Ta2Si [P-3m1], -1% biaxial strain in the (10-10) plane; MACE-MPA-0 (machine-learned potential) (remark: without LO-TO splitting); highest optical phonon frequency at Γ 369 1/cm
tetragonal Nb1 Sc1 Sn1 [P4/nmm, tetragonal]; r2SCAN; volume 21.6 Å³/atom
tetragonal Mo1 N1 Ti1 [P4/mmm, tetragonal]; HSE06 (remark: doubtful: it includes the strain energy of another functional's geometry); ΔE$_f$ -0.90 eV atom⁻¹
tetragonal ordered CdS$_{0.5}$Se$_{0.5}$ [I4$_1$/amd, tetragonal], under biaxial strain of +1.5% in the (001) plane, other dimensions fixed; r2SCAN; lowest optical-branch frequency at the BZ center (negative for an imaginary mode) 40.25 1/cm
cubic Cu1 Ga1 Sn1 [F$\bar{4}$3m, cubic]; SevenNet-l3i5 (machine-learned potential); lowest optical-branch frequency at the BZ center (negative for an imaginary mode) 88.72 1/cm
tetragonal Al2 In1 Ti3 [P4/mmm, tetragonal]; PBEsol; volume 16.6 Å³/atom
cubic In5 Mg3 Pd4 [P$\bar{4}$3m, cubic]; r2SCAN+rVV10; density of states within about 0.4 eV of the Fermi energy 0.425 states/eV per atom
CdHg3ZnS5 [Imm2], at 2 GPa; PET-MAD-S 1.6 (machine-learned potential) (remark: without LO-TO splitting); highest optical phonon frequency at Γ 298 1/cm
orthorhombic Al4 As1 N1 P2 [Pmm2, orthorhombic]; r2SCAN (remark: without LO-TO splitting); highest optical phonon frequency at Γ 540 1/cm
Y2LuAlS6 [R3, No. 146], same cell size and shape as Y2ScAlS6; PBEsol; lowest optical-branch frequency at the BZ center (negative for an imaginary mode) 81.70 1/cm; mean electronic dielectric constant ε$_∞$ 7.107; zero-frequency electronic refractive index (directional average) 2.666; optical anisotropy Δn (n$_e$ − n$_o$) -0.018
tetragonal Cl3 Cs2 I1 Pb1 [I4mm, tetragonal]; PET-MAD-S 1.6 (machine-learned potential); ΔE$_f$ -1.83 eV atom⁻¹
tetragonal Cd3 Mg3 S4 Se2 [P4mm, tetragonal]; PET-OMat-S (machine-learned potential); volume 20.4 Å³/atom
monoclinic Bi4 Br1 I3 Se4 [Cm, monoclinic]; r2SCAN+D3(BJ); direction-averaged hole mass m$_h$ (harmonic mean) 2.550 m_e; maximum phonon frequency at Γ (simulation cell) 178.7 1/cm; alloy formation enthalpy from the P21/m parent compounds BiSeI and BiSeBr 1.690 meV per atom
monoclinic Be1 Br1 Cl3 Cu2 [Cm, monoclinic], under biaxial strain of -2.4% in the (010) plane, other dimensions fixed; PBEsol (remark: without LO-TO splitting); highest optical phonon frequency at Γ 561 1/cm
ZrSc2Pt3Pd3In3 [Imm2], +2% biaxial strain in the (100) plane; r2SCAN; density of states within about 0.4 eV of the Fermi energy 0.495 states/eV per atom; energy relative to the unstrained structure 9.183 meV per atom; direction-averaged in-plane stress σ$_{ip}$ (positive for tension) 3.981 GPa
orthorhombic Cd1 Mg1 S1 Te1 [Pmm2, orthorhombic], -1.5% biaxial strain parallel to (100); HSE06; computed E$_g$ (direct) 1.810 eV